Computed values

- Li4Ba [P63/mmc], (0001) surface, ending in Li over 3 Li: DFT (r2SCAN) work function φ 2.94 eV
- AgCuCdSiSe$_4$ [I$\bar{4}$], (0 0 1) facet, terminated by Ag (out of AgCu) over 2 Se, from the bulk band edges: DFT (r2SCAN) electron affinity 4.16 eV
- Cu$_2$P$_7$ [C2/m], $\mathrm{S_{P}}$, 8j position, fractional coordinates 0.12, 0.34, 0.17, at the defect's most favourable allowed chemical potentials: r²SCAN with HSE06 band edges formation energy for E$_F$ in the middle of the band gap 0.92 eV
- La$_5$Rh$_2$ [C2/c]: DFT (r2SCAN) magnetization 0.033 T, spin polarization at E$_F$ 8 %
- Pr$_3$NS$_3$ [Pnma]: DFT (r2SCAN) ΔE$_f$ -2.18 eV atom⁻¹
- SrCaCu$_2$As$_2$ [P$\bar{3}$m1], (10$\bar{1}$2) facet, terminated by As over Cu, from the bulk band edges: DFT (r2SCAN) electron affinity 2.92 eV
- Y$_2$ZnS$_4$ [Pnma], $\mathrm{V_{Zn}}$, at the allowed chemical potentials that minimize its formation energy: r²SCAN with HSE06 band edges defect formation energy ΔH$_D$,q (q = -2, E$_F$ = E$_V$) 4.12 eV
- ε-MoO$_3$, $\mathrm{S_{O}}$, Wyckoff 2e, x = 0.6, y = 0.25, z = 0.18: hybrid DFT (HSE06) E(4+/3+) - E$_{VBM}$ 1.59 eV, E$_{CBM}$ - E(4+/3+) 1.95 eV, E(0/-) - E$_{VBM}$ 2.87 eV, E$_{CBM}$ - E(0/-) 0.67 eV
- C$_4$H$_{20}$MnN$_4$Te$_2$ [C2/c], $\mathrm{V_{N}}$ (q = 0), Wyckoff position 8f (0.11, 0.24, 0.05), in the N-rich limit: r²SCAN+rVV10 defect formation energy without geometry optimisation 6.46 eV, Δμ$_{tot}$ 1 μB
- Ni3PtSi4 [Pm], (001) surface, ending in half a plane of Si over Ni, Ni, Si and Si: DFT (r2SCAN) work function φ 4.56 eV
- GdOCl [P4/nmm], (0 0 1) facet, terminated by Cl over Gd, from the bulk band edges: DFT (r2SCAN) electron affinity 3.21 eV
- ScSnO$_2$ [R$\bar{3}$m], (01$\bar{1}$2) facet, terminated by O over ScSn: DFT (r2SCAN) surface formation energy 0.81 J m⁻²
- sphalerite ZnSe, $\mathrm{Ni_{Zn}}$: hybrid DFT (HSE06) E(0/-) - E$_{VBM}$ 1.82 eV, E$_{CBM}$ - E(0/-) 0.59 eV [experiment: ZnSe (F-43m): defect level above the valence band = 1.85 eV (for Ni, acceptor (-/0), substitutional on cation site), defect level above the valence band = 1.85 eV (for Ni, single acceptor (0/-))]
- La$_2$Rh$_5$B$_4$ [Fmmm], (0 1 0) facet, terminated by a half-occupied layer of La$_2$Rh over 2 B: DFT (r2SCAN) work function φ 2.71 eV
- YPS4 [I41/acd], Cl on S's site, site 32g at 0.09 0.11 0.0: hybrid DFT (HSE06) (remark: further charges may be stable) E(+/-) - E$_{VBM}$ 1.85 eV, E$_{CBM}$ - E(+/-) 1.36 eV
- InSiSe$_3$ [P$\bar{3}$1m], $\mathrm{H_{i}}$, at the allowed chemical potentials that minimize its formation energy: r²SCAN+rVV10 with HSE06 band edges defect formation energy ΔH$_D$,q (q = +1, E$_F$ = E$_V$) 0.31 eV, defect formation energy ΔH$_D$,q (q = -1, E$_F$ = E$_V$) 3.04 eV
- PrNi$_4$Cd [F$\bar{4}$3m], (1 0 0) facet, terminated by 2 Ni over Pr: DFT (r2SCAN) work function φ 4.08 eV
- Ba4ZrN4 [P-1], (001) surface, ending in Ba over BaN2, from the bulk band edges: hybrid DFT (HSE06) (remark: The ionisation energy lies outside the usual range, so it may be wrong) ionization potential (IP) 1.29 eV
- tetragonal GeO$_2$, $\mathrm{Ga_{Ge}}$–$\mathrm{Si_{Ge}}$ pair: hybrid DFT (HSE06) E$_b$ for $\mathrm{Ga_{Ge}}$ (q = 0) + $\mathrm{Si_{Ge}}$ (q = 0) + h⁺ -> ($\mathrm{Ga_{Ge}}$-$\mathrm{Si_{Ge}}$) (q = +1) (isolated defects minus complex) 0.19 eV, E$_b$ for $\mathrm{Ga_{Ge}}$ (q = 0) + $\mathrm{Si_{Ge}}$ (q = 0) -> ($\mathrm{Ga_{Ge}}$-$\mathrm{Si_{Ge}}$) (q = 0) (isolated defects minus complex) 0.16 eV, E$_b$ for $\mathrm{Ga_{Ge}}$ (q = -1) + $\mathrm{Si_{Ge}}$ (q = 0) -> ($\mathrm{Ga_{Ge}}$-$\mathrm{Si_{Ge}}$) (q = -1) (isolated defects minus complex) 0.05 eV
- BaAuP [P6$_3$/mmc], (0001) facet, terminated by a half-occupied layer of AuP over Ba: r²SCAN+rVV10 tensile surface stress τ averaged over in-plane directions -0.5 N/m
- PbSnTe$_2$ [R$\bar{3}$m], (0001) facet, terminated by a half-occupied layer of Sn over Te, from the bulk band edges: r²SCAN+rVV10 electron affinity 3.77 eV
- Bi$_4$In$_2$S$_9$ [P$\bar{3}$c1], $\mathrm{Pb_{Bi}}$, Wyckoff position 4d (1/3, 2/3, 0.02): r²SCAN+rVV10 with HSE06 band edges E(0/-) - E$_{VBM}$ 0.01 eV, E$_{CBM}$ - E(0/-) 1.25 eV
- Y11In6Ge4 [I4/mmm], (001) surface, ending in 4 Y over Y4In4Ge4: DFT (r2SCAN) work function φ 2.68 eV
- SnSi2O6 [C2/c], (100) surface, ending in 2 O over Si, from the bulk band edges: hybrid DFT (HSE06) ionization potential (IP) 9.63 eV
- beta-GaS [P63/mmc], (0001) surface, ending in S over Ga, from the bulk band edges: r²SCAN+rVV10 electron affinity 3.88 eV
- cubic NbN, dilute Sn impurity: DFT (r2SCAN) (remark: it replaces Nb) ΔH$_{soln}$ (at solute saturation) 3.30 eV, solute-induced volume change 8.4 Å³ per solute atom
- SrMg$_3$SiN$_4$ [I4$_1$/a], $\mathrm{V_{Mg}}$, 16f (0.02, 0.41, 0.56), growth conditions giving the lowest defect formation energy: r²SCAN with HSE06 band edges formation energy for E$_F$ in the middle of the band gap 2.58 eV
- Zr$_3$Ta$_3$N [Fd$\bar{3}$m], (1 1 1) facet, terminated by 3 Zr over TaN$_3$ and, on the other side, terminated by 3 Ta over 3 Zr: DFT (r2SCAN) mean specific surface energy 1.85 J m⁻², mean tensile surface stress τ (in-plane average) 2.6 N/m
- Cu$_2$InGaO$_4$ [P$\bar{3}$m1], $\mathrm{V_{In}}$: r²SCAN with HSE06 band edges (remark: further charges may be stable) E(2-/3-) - E$_{VBM}$ 1.15 eV, E$_{CBM}$ - E(2-/3-) 0.72 eV
- baddeleyite-type HfO$_2$, $\mathrm{V_{Hf}}$–$\mathrm{Li_{i}}$ pair: DFT (r2SCAN) (remark: the host may rearrange around v_Hf–Li_i(+1); the host may rearrange around v_Hf(0)) E$_b$ for $\mathrm{V_{Hf}}$ (q = 0) + $\mathrm{Li_{i}}$ (q = +1) -> ($\mathrm{V_{Hf}}$-$\mathrm{Li_{i}}$) (q = +1) (isolated defects minus complex) 2.08 eV
- Cd$_4$Te$_3$Se [P$\bar{4}$3m], $\mathrm{Se_{Cd}}$, at the allowed chemical potentials that minimize its formation energy: r²SCAN+rVV10 with HSE06 band edges formation energy for E$_F$ in the middle of the band gap 1.76 eV
- InAlAs (In content 75.6%) [F$\bar{4}$3m], disordered solid solution: hybrid DFT (HSE06) calculated bandgap 0.97 eV